Calculated properties

O-site Cl in amorphous In-Ga mixed oxide ([In]:[Ga] = 1:2), O site, originally CN = 3 with r(O–Ga) = 1.94, 1.97 Å and r(O–In) = 2.19 Å, E$_C$ − E$_F$ = 0, w.r.t. ½Cl$_2$ and ½O$_2$ by HSE06 (remark: a learned potential made the glass; not checked against measurements; one site in one model; includes a lasting rearrangement of the glass) → ΔE$_f$ (charge -1) 2.84 eV
COH adsorbed on Si-terminated MnP-type RhSi(011) (axes b < a < c) by rev-vdW-DF2 (remark: this method missed its lab check) → formation energy relative to CH$_4$(g), H$_2$O(g) and H$_2$(g) 2.57 eV
Cl on O's site in amorphous InGaZnO4 (cooled at 3 K/ps), at an O site originally bonded to Zn at 1.99 Å, In at 2.03 Å, In at 2.05 Å, Fermi level at the conduction band minimum, against ½Cl2 and ½O2 by HSE06 (remark: a learned potential made the glass; not checked against measurements; one site in one model) → ΔE$_f$ (charge +1) 1.31 eV
HCO adsorbed on Si-terminated NiSi2(111) by rev-vdW-DF2 (remark: this method missed its lab check) → formation energy relative to CH$_4$(g), H$_2$O(g) and H$_2$(g) 1.69 eV
(CH$_3$)$_3$CN* on Si-terminated Mo$_5$Si$_3$(110) by rev-vdW-DF2 (remark: this method missed its lab check) → formation energy relative to CH$_4$(g), NH$_3$(g) and H$_2$(g) 1.43 eV
interstitial H near the a-HfO$_2$/a-In$_3$GaZn$_2$O$_8$ interface, 3.0 Å from interface 1 in a-In$_3$GaZn$_2$O$_8$, bonded to 1 O for q = +1 and to 1 Ga + 1 In for q = -1, E$_F$ at the VBM of a-In$_3$GaZn$_2$O$_8$, relative to H$_2$ molecules by HISS (remark: one site in one model; not checked against measurements) → ΔE$_f$, charge state +1 -3.42 eV, ΔE$_f$, charge state 0 2.39 eV, ΔE$_f$, charge state -1 4.40 eV
H* on Mo(110) with 2.7 pre-adsorbed CH$_2$CHCH$_2$* per nm², supercell area of 1.12 nm² by rev-vdW-DF2 (remark: this method missed its lab check on clean surfaces) → ΔE$_f$ (vs. H$_2$(g)) -0.71 eV, shift in adsorption energy vs. the clean surface (positive if weaker) 0.00 eV
CNH adsorbed on N-terminated ε-TaN(10-11) by RPBE//rev-vdW-DF2 (remark: the same calculation in rev-vdW-DF2 missed its lab check) → formation energy relative to CH$_4$(g), NH$_3$(g) and H$_2$(g) 1.43 eV
cyclo[C(CHCH$_2$)CHCHCHCH](ads) on Ir(211) by rev-vdW-DF2 (remark: this method missed its lab check) → E$_f$ (vs. CH$_4$(g), H$_2$(g)) 4.50 eV
surface-bound CH$_2$NCH$_2$ on PtSi (011) in the b < a < c axis setting, Si-terminated by r²SCAN+rVV10//rev-vdW-DF2 (remark: the same calculation in rev-vdW-DF2 missed its lab check) → formation energy relative to CH$_4$(g), NH$_3$(g) and H$_2$(g) 2.32 eV
CHC(O)CHCCHC on Ru(0001) by RPBE//rev-vdW-DF2 (remark: the same calculation in rev-vdW-DF2 missed its lab check) → formation energy relative to CH$_4$(g), H$_2$O(g) and H$_2$(g) 8.58 eV
CH$_3$N(C)CH(O)CHN(C)CH$_3$ on Co(0001) by r²SCAN+rVV10//rev-vdW-DF2 (remark: the same calculation in rev-vdW-DF2 missed its lab check) → formation energy ΔE$_f$ with respect to gaseous CH$_4$, NH$_3$, H$_2$O and H$_2$ 8.86 eV
Si vacancy near the interface of SiO2 on the polar faces of 4H-SiC (model 4), 3.8 Å into the 4H-SiC from interface 2, the C face, (000-1), of 4H-SiC against SiO2, at a site bonded to 4 C, Fermi level at the VBM of 4H-SiC, against Si by r2SCAN (remark: one site in one model; the defect moves or rebonds away from this site; not checked against measurements) → ΔE$_f$, charge state +2 4.86 eV, ΔE$_f$, charge state +1 5.73 eV, ΔE$_f$, charge state 0 7.38 eV
RuCp adsorbed on Ru/Si-terminated CsCl-type RuSi(110) by r²SCAN+rVV10//rev-vdW-DF2 (remark: the same calculation in rev-vdW-DF2 missed its lab check) → formation energy referenced to solid Ru and gas-phase CH$_4$ and H$_2$ 5.89 eV
CH2C adsorbed on Hf/N-terminated HfN(100) by rev-vdW-DF2 (remark: this method missed its lab check; the program warned about an electronic state) → E$_f$ (vs. CH$_4$(g), H$_2$(g)) 3.04 eV
molecular N$_2$ trapped interstitially in an amorphous In/Ga/Zn oxide, In:Ga:Zn = 5:1:6, next to a cavity, relaxed structure at charge 0: N$_2$ molecule bound to In through one N at 2.57 Å, other N not metal-bound, E$_F$ at CBM, vs. N$_2$(g) by HSE06 (relaxed in HSE06) (remark: a learned potential made the glass; not checked against measurements; without dispersion; one site in one model) → ΔE$_f$ (charge 0) 1.50 eV
cyclo-[CH(SiH)CHCHCHCH] on Si-terminated Mo$_3$Si(110) by RPBE//rev-vdW-DF2 (remark: the same calculation in rev-vdW-DF2 missed its lab check; some starts fell apart, so it may be short-lived) → formation energy relative to SiH$_4$(g), CH$_4$(g) and H$_2$(g) 6.07 eV
O$_2$ interstitial in amorphous In-Zn oxide with a cation ratio of In:Zn = 5:1, site: beside a void, form at q = 0: triplet O$_2$, metal bonds: none on either O, E$_C$ − E$_F$ = 0 eV, reference: O$_2$(g) by HISS (remark: a learned potential made the glass; not checked against measurements, and a related check on crystals missed; without dispersion; one site in one model) → ΔE$_f$ (charge 0) 0.60 eV, ΔE$_f$ (charge -1) 0.04 eV
Co(CH3CH(CH3)NCHCNCH(CH3)CH3)(iPr-dad) adsorbed on Si-terminated CoSi2(111), iPr-dad: 1,4-diisopropyl-1,4-diazabutadiene by r²SCAN+rVV10//rev-vdW-DF2 (remark: the same calculation in rev-vdW-DF2 missed its lab check; close to its periodic image, so may depend on the cell's size) → formation energy taking Co(s), CH$_4$(g), NH$_3$(g) and H$_2$(g) as the reference states 14.12 eV
substitutional Cl at the O site in a-InGaZnO with In:Ga:Zn = 1:2:1, former O site (originally 3 × Zn at 1.93/1.94/2.01 Å, 1 × Ga at 2.02 Å), E$_F$ at CB edge, vs. 1/2 Cl$_2$ and 1/2 O$_2$ by DD-PBE0 (remark: a learned potential made the glass; not checked against measurements; one site in one model) → ΔE$_f$ (charge +1) 1.26 eV, ΔE$_f$ (charge -1) 2.77 eV
TiHCpCl2 adsorbed on Al-terminated γ-TiAl(110) by RPBE//rev-vdW-DF2 (remark: the same calculation in rev-vdW-DF2 missed its lab check; may include the slab's own magnetism) → formation energy taking Ti(s), CH$_4$(g), HCl(g) and H$_2$(g) as the reference states 2.40 eV
surface-bound CH$_3$N(CH$_2$)NH$_2$ on (001)-oriented, Mo/N-terminated beta-phase Mo$_2$N by optB88-vdW//rev-vdW-DF2 (remark: the same calculation in rev-vdW-DF2 missed its lab check) → formation energy relative to CH$_4$(g), NH$_3$(g) and H$_2$(g) 1.46 eV
amorphous indium gallium zinc oxide (In:Ga:Zn = 2:1:1 in atomic ratio) with interstitial fluorine, site occupied as fluoride at defect charge -1, F shared by two In cations 2.11 and 2.30 Å away, electron chemical potential at the CBM, ½F$_2$ reference state by HSE06 (remark: a learned potential made the glass; not checked against measurements; one site in one model; includes a lasting rearrangement of the glass) → ΔE$_f$ (charge -1) -3.00 eV
F on O's site in amorphous In-Ga oxide (In:Ga = 1:1), at an O site originally bonded to In at 2.05 Å, In at 2.06 Å, In at 2.09 Å, Fermi level at the conduction band minimum, against ½F2 and ½O2 by HSE06 (remark: a learned potential made the glass; not checked against measurements; one site in one model; the ion has left its site, so it's more like an interstitial near a neutral vacancy) → ΔE$_f$ (charge -1) 0.36 eV